{"formula": "W3Mg4TeO16", "sg": "P2, monoclinic", "xc": "HSE06 hybrid DFT", "heat of formation [eV/atom]": -2.25}